formula & space group & system & theory & remark & result \\
\hline
zircon (ZrSiO$_{4}$) & - & C–vacancy pair moving on the O sublattice, path: the lowest for long-range travel, charge -2 & r2SCAN & not checked against measurements & migration energy 4.00 eV; migration volume (positive if pressure raises the barrier) -10.6 Å³; strain derivative of the migration barrier for biaxial strain in the (001) plane (tensile positive) 363 meV/%; strain derivative of the migration barrier for uniaxial stress along [100] (tensile strain positive) 174 meV/% \\
V$_{2}$N & P-31m & vacancy-mediated migration of Bi, on V's site, paired with a vacancy of V & optB86b-vdW on r²SCAN geometries & not checked against measurements; activation energies built on it missed their lab check & E$_{m}$ in the (001) plane 3.66 eV; upper bound on the 3D migration barrier 3.95 eV; maximum saddle-point energy of the dopant-moving jumps, with the lowest dopant–vacancy pair as zero 3.02 eV \\
IrSi & Pnma & diffusion of interstitial Au, axes b < a < c & optB86b-vdW on r²SCAN geometries & not checked against measurements & E$_{m}$ along [010] 1.43 eV; E$_{m}$ (3D) 2.30 eV; solution energy at the highest saddle point, relative to bulk Au 3.94 eV; energy cost of the true interstitial over the most stable form, where it replaces a host atom on its site 1.14 eV; diffusion barrier between interstitial sites, excluding paths that rest on a host atom's site 2.10 eV \\
Ta$_{2}$AlC & P6$_{3}$/mmc & vacancy-mediated migration of Pd, on Al's site, paired with a vacancy of Al & PBEsol on r²SCAN geometries & not checked against measurements; activation energies built on it missed their lab check & E$_{m}$ in the (001) plane 0.70 eV; maximum saddle-point energy of the dopant-moving jumps, with the lowest dopant–vacancy pair as zero 0.70 eV \\
RuSi & Pm-3m & diffusion of interstitial Os & r2SCAN & not checked against measurements & E$_{m}$ (3D) 1.00 eV; solution energy at the highest saddle point, relative to bulk Os 8.88 eV; energy cost of the true interstitial over the most stable form, where it replaces a host atom on its site 0.32 eV; diffusion barrier between interstitial sites, excluding paths that rest on a host atom's site 0.67 eV \\
diffusion of the pair of substitutional S and a vacancy on Al sites along the coincidence interface of Al3Sc(111) with Si-terminated 3C-SiC(111) & - & matched at 4:13 surface cells, rotated by 13.9°, SiC strained by 4.1% and 4.1% & RPBE & the same calculation in r2SCAN missed its lab check; an idealized interface; a lower path may exist & E$_{m}$ along [10-1] 1.73 eV; E$_{m}$ along [-12-1] 1.73 eV; minimum migration barrier over directions, relative to the bulk value 0.50 eV; migration barrier in the easiest direction minus the bulk's, plus the segregation energy -1.34 eV \\
Hf & P63/mmc & Mn migration by the vacancy mechanism, on Hf's site, paired with a vacancy of Hf & optB86b-vdW on r²SCAN geometries & not checked against measurements & E$_{m}$ in the (001) plane 0.86 eV; upper bound on the 3D migration barrier 0.95 eV; maximum saddle-point energy of the dopant-moving jumps, with the lowest dopant–vacancy pair as zero 0.86 eV; vacancy–solute binding energy, positive for attraction -0.03 eV \\
Ti$_{3}$SiC$_{2}$ & P6$_{3}$/mmc & diffusion of interstitial Ir & optB86b-vdW on r²SCAN geometries & not checked against measurements & E$_{m}$ in the (001) plane 0.58 eV; upper bound on the 3D migration barrier 9.18 eV; solution energy at the highest saddle point, relative to bulk Ir 0.97 eV \\